Computed values

| Formula | Space group | System | Theory | Remark | Result |
|---|---|---|---|---|---|
| 3C-SiC | F-43m | Co on Si's site | DD-RSH-CAM | less sure for a partly filled d or f shell; a charge may not be stable; this method missed its lab check | transition level above valence band (+1/0) 0.85 eV; transition level below conduction band (+1/0) 1.59 eV; transition level above valence band (0/-1) 1.07 eV; transition level below conduction band (0/-1) 1.37 eV |
| monoclinic HfO2 | - | point defect Mo_Hf, net spin moment: 1 μB for charge -3, 0 μB for charge -4, metastable defect configuration for charge -3 | HISS | one charge is never the lowest (negative U); this method missed its lab check | transition level above valence band (-3/-4) 6.46 eV; transition level below conduction band (-3/-4) 0.12 eV |
| rocksalt MgO | - | point defect Zn_Mg | r²SCAN with HSE06 band edges + a polaron self-interaction correction | may be too deep; the host's gap may be too narrow | transition level above valence band (+1/0) 0.94 eV; transition level below conduction band (+1/0) 5.60 eV |
| one Co atom dissolved in the fluorosilicate dielectric (SiOF) with 7% F | - | lowest-energy site per supercell, averaged over supercells | r²SCAN+rVV10 on r²SCAN geometries | not checked against measurements; the glass is a bond-switching model | transition level above valence band (+2/+1) 1.80 eV; transition level above valence band (+1/0) 4.32 eV; transition level above valence band (0/-1) 4.65 eV |
| Cr_Hf in free-standing monolayer 1T-HfS2 | - | - | HSE | depends on the cell's size; the defect holds the carrier little better than the perfect sheet does; such values missed their lab check | transition level above valence band (+2/+1) -0.53 eV; transition level below conduction band (+2/+1) 2.72 eV; transition level relative to the vacuum level (+2/+1) -7.59 eV |
| anatase TiO2 | I41/amd, #141 | N_O–N_O, ground-state configuration in each charge state | DD-r²SCAN | its two charges lie on unlike sites or axes; not checked against measurements | transition level above valence band (+4/+2) 2.60 eV; pressure coefficient of the transition level's height above the valence band (+4/+2) -17 meV/GPa; pressure coefficient of the transition level's depth below the conduction band (+4/+2) 15 meV/GPa |
| 3R-MoS2 | R3m, #160 | point defect In_Mo | HSE | not checked against measurements | transition level above valence band (0/-1) 0.35 eV; transition level below conduction band (0/-1) 0.98 eV; transition level above valence band (-1/-2) 0.81 eV; transition level below conduction band (-1/-2) 0.52 eV |
| alpha-quartz GeO2 | P3121 | W on Ge's site | DD-RSH-CAM | spin-orbit coupling matters here, and is left out; less sure for a partly filled d or f shell; the host's gap may be too wide | transition level above valence band (+2/+1) 4.68 eV; transition level below conduction band (+2/+1) 3.99 eV; transition level above valence band (+1/0) 6.28 eV; transition level below conduction band (+1/0) 2.39 eV |
| single V atom substituted for W in free-standing monolayer 2H-WS2 | - | - | HSE | depends on the cell's size; such values missed their lab check | transition level above valence band (+1/0) -0.15 eV; transition level below conduction band (+1/0) 2.51 eV; transition level relative to the vacuum level (+1/0) -6.27 eV |
| Y3Al5O12 garnet | - | point defect Ge_Y | DD-RSH-CAM | the host's gap may be too wide; this method missed its lab check | transition level above valence band (+1/-1) 4.56 eV; transition level below conduction band (+1/-1) 3.53 eV |
| Mo on W's site beside O on Se's site in free-standing monolayer 2H-WSe2 | - | - | HSE | such values missed their lab check | transition level above valence band (0/-1) 2.18 eV; transition level below conduction band (0/-1) -0.10 eV; transition level relative to the vacuum level (0/-1) -3.30 eV |
| beta-Ga2O3 | C2/m | interstitial Cu | HSE | a lower state may be missing; less sure for a partly filled d or f shell; a charge may not be stable; the carriers may be the host's own; the host's gap may be too narrow; this method missed its lab check | transition level above valence band (+3/+2) 0.20 eV; transition level below conduction band (+3/+2) 4.03 eV |
| β-Si3N4 | - | point defect P_N, N site with 3 Si ligands, mean bond length 1.74 Å, net spin moment 1 μB when the charge is +1 and 0 μB when it is 0, metastable geometry at charge +1 | HISS | one charge is never the lowest (negative U); this method missed its lab check | transition level above valence band (+1/0) 1.34 eV; transition level below conduction band (+1/0) 5.28 eV |
| zincblende SiGe | - | point defect V_Si, alloy with ordered site occupancies, energetically preferred defect structure taken separately for each charge | DD-r²SCAN | the spin is unsure; not checked against measurements | transition level above valence band (+1/0) 0.14 eV; pressure coefficient of the transition level's height above the valence band (+1/0) -58 meV/GPa; pressure coefficient of the transition level's depth below the conduction band (+1/0) 42 meV/GPa |
| H on Se's site in free-standing monolayer 1T-SnSe2 | - | - | HSE | a shallow level, mostly set by the cell's size; depends on the cell's size; such values missed their lab check | transition level above valence band (+1/0) 1.18 eV; transition level below conduction band (+1/0) 0.34 eV; transition level relative to the vacuum level (+1/0) -5.40 eV |
| B1 N1 | F-43m, #216 | point defect Ru_i | r²SCAN with HSE06 band edges | a lower state may be missing; not converged with the cell's size; less sure for a partly filled d or f shell; a charge may not be stable; the host's gap may be too narrow | transition level above valence band (+1/0) 3.87 eV; transition level below conduction band (+1/0) 1.92 eV |